| compound | symmetry | system | functional | remark | result |
|---|---|---|---|---|---|
| tetragonal molybdenum disilicide (MoSi2) | I4/mmm | freestanding 1.81-nm-thick (110)-oriented thin film, slab of 8 atomic layers, ordered O adlayer (5.6 atoms/nm²) on the top surface | PBEsol on rescaled r2SCAN geometries | not checked against measurements | E_ads per O atom (vs. ½ O2, negative = exothermic, ZPE excluded) -3.25 eV |
| polar o-HfO2 with 3.12% of the cations replaced by Co and 1.56% of the O sites left vacant as compensation | - | σ = 0, Hf31CoO63 SQS (one configuration), monodomain, direction 1 = longest axis, direction 3 = +P defined from the fluorite structure | HSE06 | not checked against measurements | elastic tensor component C11 360 GPa; elastic tensor component C22 404 GPa; elastic tensor component C33 406 GPa; elastic tensor component C23 129 GPa; elastic tensor component C13 103 GPa; elastic tensor component C12 135 GPa |
| gaseous SnH3Br | - | name: bromotrihydridotin | ωB97M-V//ωB97X-D3(BJ) | - | Sn 5p component of the MO hosting the attached electron after geometry relaxation of the anion 44 %; Br 4p component of the MO hosting the attached electron after geometry relaxation of the anion 22 %; Sn 5s component of the MO hosting the attached electron after geometry relaxation of the anion 17 %; H 1s component of the MO hosting the attached electron after geometry relaxation of the anion 13 %; r_rms (added-electron orbital, anion at its optimized geometry) 2.3 Å |
| a-SiO2 with a surface OH coverage of 4.1 per nm² | - | N,N-dimethylaniline adsorbed, simulation cell cross-section 1.45 nm² | optB88-vdW//r2SCAN+rVV10 | not checked against measurements; one patch of a glass that a learned potential made; the slab has a lower form | adsorption energy for molecular (undissociated) adsorption, negative if favorable -1.33 eV |
| bare m-ZrO2(-111) surface | - | Hf atom (bonded to 4 Cl, and to 2 O of the surface) of intact adsorbed HfCl4, at a coverage of 0.75/nm² | PBEsol ΔSCF on r2SCAN+rVV10 geometries | not checked against measurements; partly dissociated, with a bond stretched by over 18%; less sure for a transition metal in a compound | ΔBE(Hf 4f7/2) vs. gas-phase HfCl4 (reference Hf bonded to 4 Cl) -2.18 eV |
| (0001) face of beta-Si3N4 carrying 6.0 NH2 and 6.0 NH groups per square nanometer | - | etch step (*N)SiF3 + H2(g) → *NH + SiHF3(g) (H2 breaking the last Si-N back bond; once the site has reacted with 2 HF; the site also has a dative bond), supercell cross-section 1.50 nm² | HSE06-D3(BJ)//r2SCAN+rVV10 with a ωB97M-V cluster correction | not checked against measurements; the reference surface relaxed to a lower form | pre-reaction adsorption energy (negative = favorable) -0.08 eV; ΔE_rxn with reactants and products at infinite separation 0.75 eV; final-state energy relative to the separated reactants (products still adsorbed) 0.16 eV; E_des of the gaseous product 0.58 eV |
| diamond cubic Si | Fd-3m | Al on Si's site next to interstitial O, charge 0, spin 1/2, about Cs symmetry, nucleus: O with 1 Si at 1.61 Å and 1 Al at 1.69 Å, part of the defect, 2.86 Å from the atom with the most spin | PBEsol on HSE06 geometries | this charge is never the stable one; probably depends on the cell's size; sensitive to the k-mesh; rough, as it's sensitive to the k-mesh | ¹⁷O Fermi contact term -7.79 MHz; ¹⁷O anisotropic hfi parameter (A∥ − a)/2 -1.52 MHz |
| vacancy-compensated Mg-doped wurtzite Al0.75Sc0.25N (Mg on 6.25% of cation sites, vacancies on 2.08% of N sites) | - | zero stress, single Al33Sc12Mg3N47 SQS, lowest-energy unconstrained switching path found, 48 f.u. reversed | r2SCAN+rVV10 | not checked against measurements | polarization switching barrier 65.4 meV per formula unit |